First-principles data

silicon dioxide (110) surface (I-4, #82), film thickness 6.3 Å by DFT-PBE => average nearest-neighbor distance ⟨dNN⟩ 1.599 Å, slab thickness d between the centres of the outermost atoms 5.772 Å, minimum interatomic distance 1.533 Å
Al2GaRh3Th3 (Amm2, #38) by PET-MAD-S 1.6 (machine-learned potential) => average volume per atom 20.5 Å^3/atom
copper niobium selenide (P-42m, #111), Ta incorporated on the Nb sublattice, (001) biaxial strain ε∥ = -3% (ordered-cell indexing), 1 of 4 sublattice sites by DFT-PBEsol => lattice parameter along the a axis 5.426 Å, unit cell dimension c 5.679 Å, mean dopant–neighbour distance over the 10 closest atoms 2.635 Å, relative change in mean atomic volume 0.086 %
CoGeRuSi (001) surface (P21, #4), film thickness 9.4 Å by DFT-PBEsol => DOS near EF (about ±0.2 eV) 0.783 states/eV per atom, spin polarization around the Fermi energy -11.77 %, maximum site-projected spin moment 0.868 μB
NbO4Ti (010) surface (Pnc2, #30), film thickness 9.3 Å by DFT-PBE => E_vac − E_CBM 4.55 eV
Fe2MnNi6Pt3 (Pmm2, #25), Li incorporated on the Ni sublattice (site 1 of 6), 8.33% Li doping by RPBE => DOS near EF (about ±0.4 eV) 0.783 states/eV per atom, spin polarization around the Fermi energy -30.40 %, net spin magnetisation per cell 27.97 μB, maximum site-projected spin moment 3.490 μB
ordered Mg0.75Zn0.25O (Pm-3m, #221), neutral Mg vacancy, 32-atom supercell, elemental reference states by DFT-PBEsol => defect formation enthalpy ΔHf 7.55 eV
Nb2W2S3Se4Te (Cm) by DFT (LDA) => E_f -0.82 eV/atom
ordered Ta0.25Nb0.75C (P-6m2, #187), Hf incorporated on the Nb sublattice (site 2 of 2), 1/12 substitution by PET-MAD-S 1.6 (machine-learned potential) => energy of substitution -0.59 eV
Zr3CuAu3Pb2 (P-62m) by optB88-vdW => E_f -0.15 eV/atom
HgSeTe5Zn5 (P3m1, #156), Cu incorporated on the Zn sublattice (site 2 of 5), 1/15 substitution by DFT-PBEsol => lattice parameter along the a axis 4.247 Å, unit cell dimension c 21.25 Å, mean dopant–neighbour distance over the 4 closest atoms 2.505 Å, relative change in mean atomic volume -1.151 %
AgF2Na (Pm, #6), O incorporated on the F sublattice (site 5 of 6), 16.7% O doping by DFT-PBE => net spin magnetisation per cell 1 μB, maximum site-projected spin moment 0.483 μB